First-principles data

α-quartz GeO2 (space group P3_121), oxygen-site phosphorus (PO), each chemical potential set to the energy per atom of the pure element by HSE06 (remark: not checked against measurements) => defect formation energy at the valence band maximum (q = -1) 9.25 eV
the gas-phase dissociative electron attachment e⁻ + GaMe(tBu) → Ga(tBu) + CH3⁻ by ωB97M-V//ωB97X-D3(BJ) (remark: not checked against measurements) => thermochemical threshold Eth(0 K) 1.39 eV